First-principles data

Pd$_4$Nb in No. 87, under biaxial strain of -1.5% in the (001) plane; AM05; near-Fermi-level density of states (DOS, window half-width ≈ 0.2 eV) 0.797 states/eV per atom; strain energy per atom 4.879 meV per atom; average in-plane stress (σ$_{xx}$ + σ$_{yy}$)/2 (tensile > 0) -3.575 GPa
Sr2TeBr2 in R-3m; r2SCAN+D3(BJ) (remark: without LO-TO splitting); highest phonon wavenumber at q = 0 (without LO–TO splitting) 162 cm⁻¹
AlPtSi in No. 129; SevenNet-0 (machine-learned potential) (remark: without LO-TO splitting); highest phonon wavenumber at q = 0 (without LO–TO splitting) 350 cm⁻¹
Ga$_2$Pd$_4$YCa in No. 187; HSE06; near-Fermi-level density of states (DOS, window half-width ≈ 0.2 eV) 0.431 states/eV per atom
Ni$_2$PtGe$_4$ in No. 166; r2SCAN; near-Fermi-level density of states (DOS, window half-width ≈ 0.2 eV) 0.319 states/eV per atom
Zn$_6$IrCa$_2$ in No. 164; optB88-vdW (remark: doubtful); near-Fermi-level density of states (DOS, window half-width ≈ 0.2 eV) 0.339 states/eV per atom
ordered Mg$_{0.5}$Zn$_{0.5}$Se in No. 31; PBEsol; hole conductivity effective mass (directional harmonic mean) 0.402 m0; G$_{VRH}$ 15.99 GPa; Young's modulus (Voigt–Reuss–Hill average) 40.40 GPa; Hill-averaged Poisson ratio 0.263; isotropic aggregate V$_P$ 3.463 km s⁻¹
Zn$_3$Cd$_2$MgSe$_6$ in No. 156; MACE-MPA-0 (machine-learned potential); G$_{VRH}$ 17.93 GPa; Young's modulus (Voigt–Reuss–Hill average) 47.76 GPa; elastic tensor component C$_{11}$ 76.31 GPa; elastic tensor component C$_{12}$ 34.08 GPa; elastic tensor component C$_{13}$ 29.23 GPa; elastic tensor component C$_{33}$ 87.41 GPa